[r²SCAN+D3(BJ)] HBiSe2O6 (Cc, monoclinic): harmonic mean of the directional hole effective masses = 3.655 mₑ
[HSE06 hybrid DFT] Ca2MgO3 (Immm), (001) surface, 9.8 Å film: surface energy = 1.50 J/m²
[r²SCAN+D3(BJ)-ATM] CaCu2Al (P6_3/mmc, hexagonal), (10-10) face, 3.6 Å thin film: density of electronic states g(E) within roughly 0.2 eV on either side of the Fermi level = 0.488 states/eV per atom
[SOGGA] Zr2Ti2GeSi (P4mm, tetragonal), aluminum replacing silicon, 1/4 substitution: density of electronic states g(E) within roughly 0.4 eV on either side of the Fermi level = 0.872 states/eV per atom
[HSE06 hybrid DFT] Ti4SnBiN2 (P-6m2, hexagonal), antimony replacing bismuth, 1/4 substitution: density of electronic states g(E) within roughly 0.4 eV on either side of the Fermi level = 0.417 states/eV per atom
[r²SCAN+rVV10] Nb4NiGa (P4/mcc, tetragonal), neutral gallium vacancy, pure-element reservoirs, 24-atom supercell: ΔEf = 3.36 eV
[r2SCAN meta-GGA] MgMn2SnO6 (R3, rhombohedral), sulfur replacing oxygen (site 1 of 2), 1/24 substitution: total magnetic moment per cell = 32 μB, maximum spin magnetic moment on a single atom = 4.077 μB
[HSE06 hybrid DFT] La2Ni4P3 (I-4m2, tetragonal): density of electronic states g(E) within roughly 0.2 eV on either side of the Fermi level = 0.193 states/eV per atom
[MACE-MPA-0 (machine-learned potential)] FeNi5B4 (C2/m, monoclinic): elastic Debye temperature θD = 507.2 K
[HSE06 hybrid DFT] CaZrFe4Si4 (P4/mmm, tetragonal), neutral zirconium vacancy, pure-element reservoirs, 40-atom supercell (remark: doubtful: it includes the strain energy of another functional's geometry): ΔEf = 4.93 eV
[HSE06 hybrid DFT] AuCuF6 (P21/c), (010) surface, 5.5 Å film: calculated lowest direct band-gap energy E_dir = 1.754 eV
[DFT-LDA] PtPd3P (C2/m), Ir substituting for Pt, 1 in 6: density of electronic states g(E) within roughly 0.4 eV on either side of the Fermi level = 0.521 states/eV per atom
[r2SCAN meta-GGA] HgZn2S3 (R3m, rhombohedral), (11-20) face, 5.8 Å thin film: calculated lowest direct band-gap energy E_dir = 2.334 eV
[DFT-LDA] Hf2TiTe6 (C2/m, monoclinic), isolated sheet, 2-layer: WF = 5.12 eV
[r2SCAN meta-GGA] Zn3SSeTe (Imm2): calculated lowest direct band-gap energy E_dir = 1.616 eV
[HISS] Hf3Ta2Ga3 (P-31m, trigonal), neutral hafnium vacancy, supercell size: 48 atoms: density of electronic states g(E) within roughly 0.4 eV on either side of the Fermi level = 0.432 states/eV per atom